crystal, case, theory, In–As distance to the leaving group [Å], unsigned wavenumber of the imaginary mode [cm^-1], d(In–O) of the forming bond [Å], angle between the forming bond and the leaving-group bond [deg]
second transition state in the aqueous oxidation of the In-As bond of In(OH)2(H2O)-AsH2 (a cluster model of InAs) by H2O2 with H3O⁺, "3 further explicit waters, etchant at 1 mol/L, its parts already together, multistep oxidation; at this point: In-O forms", B3LYP-D4/C-PCM, 2.675, 91, 2.796, 75